Computed values

A surface Co atom (bonded to 9 Co, and to Cl of the adsorbate; level with the adsorbate-free surface's top heavy atom; one of 9 alike) beside the adsorbed product of the step MoCl3* → MoCl2* + Cl* (earlier: MoCl5 dissociates at its bond to Cl, then the fragment gives Cl to the face) on bare Co(0001) slab (θ = 1.19 nm⁻²) was studied in r2SCAN ΔSCF on r2SCAN+rVV10 geometries (remark: its lab check passed, but had no case like this; its calibration, in a metal, may not carry over; the product may have lower forms; about the mean of a spin-split line), where its Co 2p3/2 binding energy (referenced to the Fermi level, calibrated to one measured line) equals 778.23 eV.